{"compound": "clean Cu(111) surface", "system": "Ge atom (bonded to 3 Cu of the surface) of reacted GeH2 (split into Ge (on Cu) and 2 × H (on Cu)), adsorbate coverage of 1.14 per nm²", "method": "r2SCAN ΔSCF on r2SCAN+rVV10 geometries", "remark": "not checked against measurements; a 3p hole stands in for the 3d one; other products may be lower", "XPS chemical shift of Ge 3d5/2 vs. Ge bonded to 2 H in GeH₂(g) (adsorbate-free surface work function added) [eV]": -4.45, "initial-state contribution to ΔCEBE(Ge 3d5/2) w.r.t. Ge bonded to 2 H in an isolated GeH₂ molecule, with the work function φ of the adsorbate-free slab added [eV]": 0.25, "relaxation contribution to the Ge 3d5/2 chemical shift relative to Ge bonded to 2 H in the free GeH₂ molecule, after addition of the adsorbate-free substrate's work function [eV]": -4.70}
{"compound": "bare Ge(100), with buckled dimers (p(2×2))", "system": "Ge atom (in GeH3; bonded to 3 H, and to Ge of the surface) of reacted GeH4 (split into GeH3 (on Ge) and H (on Ge)), coverage 0.78 per nm²", "method": "r2SCAN ΔSCF on r2SCAN+rVV10 geometries", "remark": "not checked against measurements; a 3p hole stands in for the 3d one; other products may be lower", "Ge 3d5/2 binding energy shift relative to Ge bonded to 4 H in gas-phase GeH₄ [eV]": -2.03, "initial-state Ge 3d5/2 chemical shift referenced to Ge bonded to 4 H atoms in the free GeH₄ molecule [eV]": 0.53, "core-hole screening part of the Ge 3d5/2 CLS relative to Ge coordinated to 4 H in an isolated GeH₄ molecule [eV]": -2.56}
{"compound": "amorphous Al₂O₃ bearing 7.2 OH groups per square nanometer", "system": "Ge atom (bonded to 4 Cl, and to O of the surface) of intact adsorbed GeCl4, adsorbate coverage of 0.90 per nm²", "method": "HSE06 ΔSCF on r2SCAN+rVV10 geometries", "remark": "not checked against measurements; one small patch, and a learned potential made the glass; the surface is metastable, as it has a lower form; a 3p hole stands in for the 3d one; a bond of the surface opens", "Ge 3d5/2 binding energy shift relative to Ge bonded to 4 Cl in gas-phase GeCl₄ [eV]": -1.85}